Calculated properties

[r²SCAN+rVV10] CH6F6N3P (R-3m): mean atoms-in-molecules (AIM) charge on C = 1.89 e, mean atoms-in-molecules (AIM) charge on H = 0.49 e, mean atoms-in-molecules (AIM) charge on P = 4.00 e, mean atoms-in-molecules (AIM) charge on N = -1.29 e, mean atoms-in-molecules (AIM) charge on F = -0.83 e